First-principles data

bare Al(111), Cl atom (bonded to Al of the surface) of the adsorbed product of the step HfCl4 → HfCl3* + Cl*, coverage 0.91 per nm²; r²SCAN on r²SCAN+rVV10 geometries (remark: the product may have lower forms); Bader charge of Cl (ground state) -0.81 e; Bader charge of Cl (with the core hole, counting its charge) -0.09 e; adsorbate's gain of Bader electrons with the core hole (which overstates the charge transfer) 0.39
ion-pair production in the gas phase (e + FSO3H → H⁺ + OSFO2⁻ + e), parent molecule: fluorosulfonic acid; PBE0-D3(BJ)//ωB97X-D3(BJ) (remark: not checked against measurements); thermochemical threshold energy at 0 K 13.09 eV
Ga-O bond breaking by F⁻(aq) in Ga2O3 modeled as a GaF2(H2O)-OGa(OH)2(H2O) cluster, 3 further explicit waters, etchant at 1 mol/L, a path on which the metal first binds the new group; ωB97M-V/SMD//B3LYP-D4 (remark: this method missed its lab check; the change with temperature is unreliable; the metal has fewer neighbors than in many solids, so may react far more easily than its film; the metal may hold too few waters; ωB97M-V's barriers on metals are below measured ones; forms with a further bridge, which can be much lower, were left out); Gibbs energy barrier at 80 °C (largest rise from the reactants or any minimum reached first) 31.7 kJ/mol; log10 of the Eyring rate per bond in s⁻¹ (80 °C, 1 mol/L of etchant) 8.2
MoOCl(NH2)⁺ formation from gas-phase MoO2Cl(NH2) (e⁻ + MoO2Cl(NH2) → MoOCl(NH2)⁺ + O + 2e⁻); B2GP-PLYP-D3(BJ)//ωB97X-D3(BJ) (remark: not checked against measurements); thermochemical threshold energy at 0 K 14.66 eV
gas-phase ion-pair formation e⁻ + IrMeF2 → IrF2⁻ + CH3⁺ + e⁻; B2GP-PLYP-D3(BJ)//ωB97X-D3(BJ) (remark: not checked against measurements); thermochemical threshold energy at 0 K 9.58 eV
InGaZnO4 in a low-density amorphous state at 5.53 g/cm³, 96 O atoms, defect-free, quenched sample 5; r2SCAN meta-GGA (remark: such values missed their lab check; a learned potential made the glass); mean size of the quadrupole coupling C_Q of ¹⁷O (over all) 3.77 MHz; mean size of the quadrupole coupling C_Q of ¹⁷O (over the 50 bonded to 3 metals) 4.78 MHz; mean size of the quadrupole coupling C_Q of ¹⁷O (over the 45 bonded to 4 metals) 2.58 MHz
amorphous In-Ga-Zn-O (In:Ga:Zn = 1:2:1), Zn atom (bonded to 4 O; 2.54 Å from the defect) at interstitial H (charge -1; as a hydroxyl; nearest metals Zn at 2.5 Å, Zn at 2.5 Å, Zn at 2.5 Å, Ga at 3.2 Å and Ga at 3.2 Å); LAK on r²SCAN geometries (remark: such values missed their lab check; a learned potential made the glass; metals trap two of the electrons, and in HSE06 such forms are almost never as stable as charge +1; includes a lasting rearrangement of the glass); quadrupole coupling C_Q of ⁶⁷Zn -33.6 MHz
a Ga dangling bond (backed by three N) near the interface of Al2SiO5 on GaN(0001), 0.9 Å into the GaN from interface 1, the Ga face, (0001), of GaN against Al2SiO5, total charge +1, reaction: Ga-H + H on an anion → bare Ga + H2; HISS (remark: one path at one site in one model; the reactants have a lower arrangement; not checked against measurements); energy of the initial state relative to the neutral dangling bond alone, H2 in the gas and a hole at the valence edge of GaN -2.92 eV
bare Si(100) p(2×2) surface with tilted dimers, Cl atom (bonded to Si; one of 2 alike) of intact adsorbed SiCl2, coverage 0.85 per nm²; r²SCAN ΔSCF on r²SCAN+rVV10 geometries (remark: not checked against measurements; at best metastable, as a reacted form is lower); core-level Cl 2p3/2 binding-energy shift (relative to Cl bonded to Si in gaseous SiCl2) -1.71 eV; initial-state part of the Cl 2p3/2 shift (relative to Cl bonded to Si in gaseous SiCl2) 0.22 eV; final-state (screening) part of the Cl 2p3/2 shift (relative to Cl bonded to Si in gaseous SiCl2) -1.93 eV
body-centered cubic Nb, Zn-vacancy complex (ZnNb–VNb), in the lowest form on its migration path; RPBE (remark: the same calculation in PBEsol missed its lab check); relaxation volume -11.4 Å³
monoclinic HfO2 of space group P21/c doped with Y at a 6.25% cation-site fraction and F at a 3.12% anion-site fraction, stress-free, one quasi-random Hf30Y2O62F2 cell; r²SCAN+rVV10 (remark: not checked against measurements); theoretical band gap (counting any defect levels) 4.7 eV
sandwich of m-phase HfO2(010) between tungsten (110) slabs (oxygen content raised by 5.6 atoms per nm²), Cl on O's site (2.1 Å into the monoclinic HfO2(010) from the electrode's outer plane; nearest its centre are Cl at 0.0 Å, W at 2.6 Å and W at 2.6 Å) in a stack; PBEsol on r²SCAN geometries (remark: atoms' shifts narrowly missed their lab check; one small model of the interface; includes a wider rearrangement of the stack; atoms move off their sites); initial-state O 1s binding-energy shift caused by the defect (one atom 3.2 Å from the defect's centre, the higher in value of 2 sorts there) 0.25 eV; initial-state Hf 4f binding-energy shift caused by the defect (one atom 3.5 Å from the defect's centre, the lower in value of 2 sorts there) -0.22 eV; initial-state Hf 4f binding-energy shift caused by the defect (one atom 3.5 Å from the defect's centre, the higher in value of 2 sorts there) 0.20 eV; initial-state W 4f binding-energy shift caused by the defect (one atom 3.6 Å from the defect's centre) -0.21 eV
loss of one H atom from adsorbed CHCHCHCH to the Mo(110) surface, leaving CHCHCHC* and H*; harmonic transition-state theory on rev-vdW-DF2 (remark: this method missed its lab check on barriers); log10 of the forward rate constant in s⁻¹ (200 °C) 8.8; log10 of the forward rate constant in s⁻¹ (300 °C) 9.6; log10 of the forward rate constant in s⁻¹ (400 °C) 10.2; log10 of the backward rate constant in s⁻¹ (300 °C, per site at unit coverages) 5.8
transfer of one hydrogen atom from CH3OH* to the surface, leaving CH3O*, on Ru(0001) initially covered with 1.9 EtCp groups/nm², 1.59 nm² cell; RPBE//rev-vdW-DF2; activation barrier from the adsorbed reactant 1.12 eV; reverse activation barrier from the separately adsorbed products 1.38 eV
gas-phase dissociation Hf(NMe2)2(OMe) → Hf(NMe2)2 + OCH3; PBE0-D3(BJ)//ωB97X-D3(BJ) (remark: not checked against measurements); bond dissociation energy at 0 K 4.90 eV
gas-phase ion-pair formation e⁻ + RhMe(CO)2 → Rh(CO)2⁺ + CH3⁻ + e⁻; ωB97M-V//ωB97X-D3(BJ) (remark: not checked against measurements; a ground state's spin is unsure); thermochemical threshold energy at 0 K 9.88 eV